First-principles data

Calculations on Hf<sub>2</sub>LuCsO<sub>6</sub> (space group No. 38) (under 1.5 GPa) with revTPSS yield a m<sub>h</sub>* (harmonic average over directions) of 1.614 m₀.
Calculations on ZrTi<sub>2</sub>S<sub>6</sub> (space group No. 164) with PBE+D3(BJ) yield a theoretical E<sub>gap</sub> of 0.00 eV.
Measurements on Al0.5In0.5N (alloy, wurtzite, P63mc) find an optical gap of 2.56 eV (film, sputtered on sapphire, degenerate n-type 10^20-10^21 cm-3, Burstein-Moss shifted). With PBE, we obtain for AlInN<sub>2</sub> (space group No. 160) (under 8 GPa) a theoretical lowest direct bandgap of 0.895 eV.
With r2SCAN, we obtain for cubic spinel Rh<sub>2</sub>CuO<sub>4</sub> (+1% isotropic strain within the (001) plane) a net spin moment of 0.14 μB per atom.
Calculations on Sn<sub>3</sub>GeO<sub>4</sub> (space group No. 8) with rVV10 yield a formation energy from the elements of -1.28 eV/atom.
Calculations on SnGeO<sub>4</sub> (space group No. 31) with MACE-MPA-0 (machine-learned potential) yield a formation energy from the elements of -1.76 eV/atom.
With PET-OMAD-S (machine-learned potential), we obtain for AuCuSn2 (space group P-3m1) a shear modulus (VRH average) of 28.16 GPa, an aggregate Young's modulus Y (VRH) of 76.09 GPa, a second-order elastic constant C<sub>11</sub> of 111.0 GPa, a second-order elastic constant C<sub>12</sub> of 72.48 GPa, a second-order elastic constant C<sub>13</sub> of 62.57 GPa and a second-order elastic constant C<sub>33</sub> of 152.0 GPa.
Calculations on BaMg2Bi2 (space group P-3m1) (+3% biaxial strain in the (0001) plane) with PET-OMAD-S+D3(BJ) (machine-learned potential) (remark: without LO-TO splitting) yield a top zone-centre optical mode of 223 1/cm.
With GFN1-xTB (tight binding), we obtain for CdPb<sub>3</sub>Se<sub>4</sub> (space group No. 12) (+1.5% isotropic strain within the (100) plane) a total energy per atom referenced to zero strain of 2.671 meV per atom and an average in-plane normal stress (+ tensile, − compressive) of 1.111 GPa.
Calculations on AgMo3 (space group Cmmm) with r2SCAN yield a D(E) averaged from about 0.2 eV below to about 0.2 eV above E<sub>F</sub> of 0.636 states/eV per atom and a mean Fermi velocity ⟨v<sub>F</sub>⟩ of 5.898 10⁵ m/s.
With rev-vdW-DF2, we obtain for half-Heusler ScAuSn (space group F-43m) a theoretical E<sub>gap</sub> of 0.21 eV.
With Stillinger-Weber (force field), we obtain for Hg<sub>3</sub>Se<sub>2</sub>Te (space group No. 186) a second-order elastic constant C<sub>44</sub> of 15.29 GPa, a polycrystalline Poisson's ratio ν (Hill average) of 0.344, a longitudinal wave speed c<sub>L</sub> in a polycrystal of 2.909 km/s, a transverse sound velocity v<sub>t</sub> of the polycrystalline aggregate of 1.418 km/s and a θ<sub>D</sub> from elastic constants of 152.8 K.
Calculations on WTaN<sub>2</sub> (space group No. 25) with RPBE yield a V/N of 10.7 Å^3/atom.
Calculations on Zn<sub>3</sub>CdO<sub>4</sub> (space group No. 156) (ε_[0001] = +4.5%, uniaxial) with PBEsol yield a frequency of the lowest Γ-point optical mode (negative values denote imaginary frequencies) of 47.25 1/cm.
With PBEsol, we obtain for KSe<sub>3</sub>Cl (space group No. 160) a formation energy from the elements of -0.40 eV/atom.
With PBE, we obtain for Pd<sub>3</sub>LaSe<sub>4</sub> (space group No. 223) (+1.5% isotropic strain within the (110) plane) a ρ of 7.021 g/cm3, a mean nearest-neighbor separation of 2.594 Å, a shortest Se nearest-neighbour distance of 2.522 Å, a longest Se–neighbour distance in the first coordination sphere of 2.534 Å and a relative change in the (110) interplanar spacing of -1.725 %.
With PBE, we obtain for Mn3FeP4 (space group Pm) a net spin moment of 0.57 μB per atom.
Calculations on InSc<sub>3</sub>B<sub>2</sub>N<sub>6</sub> (space group No. 5) with rSCAN (remark: doubtful: it includes the strain energy of another functional's geometry) yield a formation energy from the elements of -0.89 eV/atom.
Experimentally, Cu2Se (Fm-3m) has a = 5.761 Å (fluorite type) and a density of 6.71 g/cm³ (berzelianite, cubic, specific gravity of mineral). With r2SCAN, we obtain for antifluorite dicopper selenide a length of lattice vector a of 5.779 Å, a ρ of 7.090 g/cm3 and a mean nearest-neighbor separation of 2.503 Å.
Calculations on cubic sodium magnesium trifluoride with PET-MAD-S 1.6 (machine-learned potential) yield a θ<sub>D</sub> from elastic constants of 589.9 K.
Calculations on MoTiSSe<sub>3</sub> (space group No. 156) (-2% isotropic strain within the (0001) plane) with PBE+D3(BJ) yield a V/N of 19.1 Å^3/atom.
Calculations on Rb2CaSnIBr5 (space group Pmmm) with PBE+D3(BJ) (remark: doubtful: it includes the strain energy of another functional's geometry) yield a formation energy from the elements of -1.82 eV/atom.
In experiments on HfN (Fm-3m), the bulk modulus is 260 GPa. With r2SCAN, we obtain for B1 hafnium(III) nitride an incompressibility of 284 GPa.
When VC (Fm-3m) is measured, the Poisson's ratio is 0.22 (cubic). Calculations on rock-salt VC (space group Fm-3m) with PBEsol yield a second-order elastic constant C<sub>44</sub> of 200.4 GPa, a polycrystalline Poisson's ratio ν (Hill average) of 0.217, a longitudinal wave speed c<sub>L</sub> in a polycrystal of 10.31 km/s, a transverse sound velocity v<sub>t</sub> of the polycrystalline aggregate of 6.197 km/s and a θ<sub>D</sub> from elastic constants of 990.8 K.